According to r2SCAN, a neutral vacancy on the La sublattice (V_{La}) (next to 4 S, 1 Se and 4 Te) in a sheet of ordered LaSe0.5S0.5Te2 (relative to the pure elements, supercell of 32 atoms) (remark: doubtful) has a defect formation energy of 7.23 eV.
According to PET-MAD-S 1.6 (machine-learned potential), a neutral vacancy on the Mo sublattice (V_{Mo}) (next to 8 Ge and 2 Si) in ordered MoSi0.5Ge1.5 (Cm) (relative to the pure elements, supercell of 36 atoms) has a defect formation energy of 2.98 eV.
According to HSE06, a neutral vacancy on the Fe sublattice (V_{Fe}) (site 1 of 2) in ZnFePO5 (P-1) (relative to the pure elements, supercell of 32 atoms) (remark: doubtful: it includes the strain energy of another functional's geometry) has a defect formation energy of 7.62 eV.
According to PBEsol, a neutral vacancy on the Al sublattice (v_{Al}) in TiVAl2 (P4/mmm) (relative to the pure elements, supercell of 36 atoms) has a defect formation energy of 2.92 eV.
At the HSE06 level, a neutral vacancy on the Sr sublattice (V_{Sr}) in Sr2Pd4AuGa3 (P-4m2) (relative to the pure elements, supercell of 30 atoms) (remark: doubtful: it includes the strain energy of another functional's geometry) shows a defect formation energy of 3.20 eV.
According to r2SCAN, a neutral vacancy on the W sublattice (V_{W}) in WAl3 (Pmm2) (supercell size: 32 atoms, chemical potential limit: W-rich) has a defect formation energy of 1.37 eV.
According to WC, a neutral Sb-on-Ga antisite defect (Sb_{Ga}) in GaGe2Sb (I-42d) (relative to the pure elements, supercell of 32 atoms) (remark: doubtful: it includes the strain energy of another functional's geometry) has a defect formation energy of 1.55 eV.
At the LDA level, a neutral native Bi interstitial (Bi_{i}) in Sn3SbBi3 (P-1) (relative to the pure elements, supercell of 28 atoms) (remark: doubtful: it includes the strain energy of another functional's geometry) shows a defect formation energy of 1.21 eV.
According to PBEsol, a neutral Ga interstitial in GaAlSb2 (C222) (24-atom cell, from the pure elements) has a defect formation energy of 1.46 eV.
At the r2SCAN level, a neutral Ge-on-Si antisite defect (Ge_{Si}) (site 7 of 7) in Ti3WGeSi7 (P2) (relative to the pure elements, supercell of 36 atoms) shows a defect formation energy of 0.52 eV.
According to MACE-MPA-0 (machine-learned potential), a neutral Sc-on-Rh antisite (14-fold site) in Sc2VRh5B2 (P4/mbm) (40-atom cell, from the pure elements) has a defect formation energy of 1.51 eV.
At the HSE06+D3(BJ) level, a neutral vacancy on the Te sublattice (V_{Te}) (next to 3 Bi and 3 Sb) in BiSb2Te3 (P-3m1) (relative to the pure elements, supercell of 48 atoms) (remark: doubtful: it includes the strain energy of another functional's geometry) shows a defect formation energy of 2.50 eV.
At the BEEF-vdW level, a neutral vacancy on the B sublattice (V_{B}) in SrPd3CuB (P6/mmm) (relative to the pure elements, supercell of 36 atoms) (remark: doubtful: it includes the strain energy of another functional's geometry) shows a defect formation energy of 0.26 eV.
At the LDA level, a neutral S vacancy (site 4 of 4) in CaB2S4 (Cc) (42-atom cell, from the pure elements) (remark: doubtful: it includes the strain energy of another functional's geometry) shows a defect formation energy of 1.89 eV.
At the TM level, a neutral vacancy on the Sb sublattice (V_{Sb}) in Cs2TiSb2 (Ibam) (relative to the pure elements, supercell of 30 atoms) (remark: doubtful: it includes the strain energy of another functional's geometry) shows a defect formation energy of 2.80 eV.
At the r2SCAN+SOC level, a neutral vacancy on the Bi sublattice (V_{Bi}) (site 2 of 2) in InBi4Se7 (P-3m1) (relative to the pure elements, supercell of 36 atoms) (remark: doubtful: it includes the strain energy of another functional's geometry) shows a defect formation energy of 1.73 eV.
At the MS-PBEl level, a neutral Cd-on-Zn antisite defect (Cd_{Zn}) (site 1 of 2) in CdZn2Te3 (C222_1) (relative to the pure elements, supercell of 24 atoms) (remark: doubtful: it includes the strain energy of another functional's geometry) shows a defect formation energy of 0.09 eV.
According to r2SCAN+D3(BJ)-ATM, a neutral Ga-on-Al antisite (site 2 of 2) in Ga3AlAs4 (R3m) (48-atom cell, from the pure elements) has a defect formation energy of 0.32 eV.
At the HSE06 level, a neutral H interstitial defect (H_{i}) in TaVRh6 (P4/mmm) (relative to the pure elements, supercell of 32 atoms) (remark: doubtful: it includes the strain energy of another functional's geometry) shows a defect formation energy of 0.11 eV.
According to vdW-DF3-opt1, a neutral In-on-Al antisite defect (In_{Al}) (site 2 of 2) in InGaAlP3 (Pm) (relative to the pure elements, supercell of 24 atoms) (remark: doubtful: it includes the strain energy of another functional's geometry) has a defect formation energy of 0.96 eV.
According to r2SCAN, a neutral vacancy on the Si sublattice (V_{Si}) (9-fold site) in LaNi6Si4 (P-6m2) (relative to the pure elements, supercell of 33 atoms) has a defect formation energy of 3.37 eV.
According to WC, a neutral vacancy on the Cu sublattice (V_{Cu}) in Li3CuCl4 (R3m) (relative to the pure elements, supercell of 32 atoms) (remark: doubtful: it includes the strain energy of another functional's geometry) has a defect formation energy of -0.12 eV.
According to PBEsol, a neutral vacancy on the Hf sublattice (V_{Hf}) in ordered Hf0.5Zr0.5TiAs (I4mm) (relative to the pure elements, supercell of 30 atoms) has a defect formation energy of 3.04 eV.
At the WC level, a neutral Sb interstitial in Ta2Ir2AlSb (Fdd2) (24-atom cell, from the pure elements) (remark: doubtful: it includes the strain energy of another functional's geometry) shows a defect formation energy of 2.99 eV.
At the rev-vdW-DF2 level, a neutral Ta-on-Mo antisite defect (Ta_{Mo}) (site 2 of 2) in ordered TaMoS3.5Te0.5 (P3m1) (relative to the pure elements, supercell of 36 atoms) shows a defect formation energy of -0.56 eV.
At the MS-PBEl level, a neutral vacancy on the Pt sublattice (V_{Pt}) (next to 4 Pt and 8 Rh) in Rh2Pt3 (I4/mmm) (supercell size: 45 atoms, chemical potential limit: Rh-rich) (remark: doubtful: it includes the strain energy of another functional's geometry) shows a defect formation energy of 1.52 eV.
At the PBEsol level, a neutral Cu interstitial defect (Cu_{i}) in Rb2CdCl2Br2 (I4/mmm) (relative to the pure elements, supercell of 35 atoms) shows a defect formation energy of 1.98 eV.
At the PET-OMat-S (machine-learned potential) level, a neutral vacancy on the Ta sublattice (V_{Ta}) (next to 7 Ta and 7 W) in Ta7W5 (Cmmm) (supercell size: 24 atoms, chemical potential limit: W-rich) shows a defect formation energy of 3.85 eV.
At the HSE06 level, a neutral native Ge interstitial (Ge_{i}) in La5Ge2Sb (Fmmm) (relative to the pure elements, supercell of 32 atoms) (remark: doubtful: it includes the strain energy of another functional's geometry) shows a defect formation energy of -0.31 eV.
At the r2SCAN level, a neutral C interstitial defect (C_{i}) in Ti2PtCu (P4/mmm) (relative to the pure elements, supercell of 32 atoms) shows a defect formation energy of -0.65 eV.
According to PBEsol, a neutral O interstitial in Au5Cu (P-62m) (36-atom cell, Cu-rich) has a defect formation energy of 0.90 eV.
At the OFR2 level, a neutral Al-on-Ga antisite (site 1 of 2) in In4Ga2AlP7 (R3m) (42-atom cell, from the pure elements) (remark: doubtful: it includes the strain energy of another functional's geometry) shows a defect formation energy of -0.44 eV.